Q: What does r2SCAN give for Mn2Al3 in P4132 (remark: metallic, and in good metals electrons carry most of the heat)?
A: The bulk over shear modulus is 1.37, the longitudinal sound speed is 6.06 km/s, the transverse sound speed is 3.69 km/s, the mean sound speed is 4.07 km/s, the Debye temperature is 503 K and the minimum lattice thermal conductivity is 1.3 W/(m K).